When Ga<sub>3</sub>AlP<sub>2</sub>As<sub>2</sub> in R3m is calculated with PBE0, the calculated bandgap energy is 2.66 eV.

When TaWCSe<sub>2</sub> in P3m1 is calculated with rev-vdW-DF2, the C33 is 66.49 GPa, the C44 is 19.33 GPa and the ν<sub>H</sub> is 0.240.